Ag$_{3}$Pd$_{6}$Ge in P2$_{1}$/m, (10-1) surface plane; r2SCAN; E$_{vac}$ − E$_{F}$ 4.45 eV